Computed values

Q: What does DD-PBE0 on HSE06 geometries give for H at an interstitial site in cubic magnesium oxide (MgO) [Fm-3m] (charge 0, spin 1/2, about Td symmetry, nucleus: Mg with 1 H at 1.87 Å and 6 O at 2.08 to 2.19 Å, 1.87 Å from the atom with the most spin, mean of 4 alike) (remark: this charge is never the stable one; the isotropic part lacks core polarization)?
A: The isotropic HFCC of magnesium-25 is 2.28 MHz and the ²⁵Mg axial hyperfine parameter b (A∥ = a + 2b) is -0.74 MHz.